Computed values

Compound & Space group & System & Theory & Remark & Energy relative to the parallel start [meV per Cr atom] \\
\hline
Ta$_4$Cr$_3$C$_7$ & R3 & 120° magnetic order & DFT (LDA) & doubtful & -0.031 \\
CrIr$_5$ & Cmmm & uud spin arrangement & MS-PBEl & doubtful & 79.31 \\
Ag$_2$CrO$_2$ & P$\bar{3}$m1 & spiral magnetic structure, 120° turn angle & DFT (LDA) & doubtful & 15.38 \\
CaCrCoC2 & I-4m2 & spins 120° spiral & DFT (LDA) & doubtful: it includes the strain energy of another functional's geometry & -0.136 \\
CrPt$_3$ & P6$_3$/mmc & udud magnetic order & DFT-r2SCAN & doubtful & -25.84 \\
CrRh$_3$ & Pm$\bar{3}$m & tetrahedral spin order & DFT-PBEsol & doubtful & 122.7 \\
CrTe2 & C2/m & spins 120° spiral & WC & doubtful & 51.52 \\
CoCrRhSe4 & Cm & spins up-up-down & MS-B86bl & doubtful & -93.96 \\
2H-copper(I) chromite & - & up-up-down-down magnetic structure & DFT-HSE06 & doubtful: the k-mesh, or the interpolation on it, may be too coarse & 0.066 \\
BaCuCrAs2 & I-4m2, #119 & 120-degree spiral spin configuration & DFT-r2SCAN & doubtful & 311.6 \\
SrCuCrS3 & P21/m & spins up-down-up-down & DFT-HSE06 & doubtful: the k-mesh, or the interpolation on it, may be too coarse & 25.34 \\
HfCrAl$_6$ & P4/mmm & spiral magnetic structure, 120° turn angle & SOGGA & doubtful: it includes the strain energy of another functional's geometry & 66.33 \\
CrB$_2$ (chromium diboride) & Cmmm & udud magnetic order & DFT (LDA) & doubtful: it includes the strain energy of another functional's geometry & -7.294 \\
CrTi$_2$NbN$_4$ & Cm & uud spin arrangement & OFR2 & doubtful: it includes the strain energy of another functional's geometry & 40.83 \\
CrNiSi & Pnma & spins 90° spiral & DFT (LDA) & doubtful: it includes the strain energy of another functional's geometry & 22.57 \\
Sc$_2$CrAuC & Cmmm & uud spin arrangement & DFT-r2SCAN & doubtful & 21.52 \\